Computed values

Within r2SCAN+SOC, Cd at the In position (Cd_{In}) in trigonal AgZnIn (space group P3m1, trigonal) (1 out of 9) (remark: doubtful) is found to have a density of electronic states g(E) within roughly 0.4 eV on either side of the Fermi level of 0.284 states/eV per atom.